Simulation summary

tetragonal Mg₂Y₃Ag (P4/mmm, #123), (110) surface plane, thickness t = 10.4 Å / PBEsol / work function 3.61 eV
hexagonal Zr₃GaC₂ (P6₃/mmc, #194), neutral interstitial Zr, supercell size: 36 atoms / SOGGA / density of states within about 0.4 eV of the Fermi level 0.275 states/eV per atom
tetragonal UPdSb₂ (P4/nmm, #129), neutral Pd vacancy defect, 32 atoms per supercell, pure elements as reference / rVV10 (remark: doubtful: it includes the strain energy of another functional's geometry) / defect formation energy 0.59 eV
trigonal Zr₂Ti₃NbN₆ (P3m1, #156), Sn on the Zr site (site 1 of 2), 1 of 8 replaced / r2SCAN+SOC / substitution energy 6.50 eV
orthorhombic Ag₂FeSnSe₄ (Pmn2₁, #31), vanadium on the Sn site, 1 of 4 replaced / r2SCAN+rVV10 (remark: doubtful: it includes the strain energy of another functional's geometry) / substitution energy -0.47 eV
SrScPt2Zn (I-4m2) / OFR2 / calculated band gap 0.00 eV
Zr5Te6 (P-3m1), W substituting for Zr (site 2 of 4), 1 in 15 / WC / density of states within about 0.4 eV of the Fermi level 0.657 states/eV per atom
orthorhombic CoNiSi₄ (Pmmn, #59), (100) surface plane, thickness t = 7.5 Å / r2SCAN / calculated band gap 0.00 eV
Ba4TeI4 (C2/m) / HSEsol / calculated band gap 0.00 eV
Ti3In (Pmmn) / r2SCAN+rVV10 (remark: doubtful: it includes the strain energy of another functional's geometry) / energy of formation -0.20 eV per atom
monoclinic ScPdAu₄ (C2/m, #12) / r2SCAN / density of states within about 0.2 eV of the Fermi level 0.424 states/eV per atom
tetragonal BaCu₂O₂ (I4₁/amd, #141), Mn on the Cu site, 1 of 12 replaced / HISS / calculated widest gap near the Fermi level 1.364 eV / calculated gap between filled and empty levels 1.025 eV / net spin moment of the cell 4 μB / largest spin moment on one atom 3.604 μB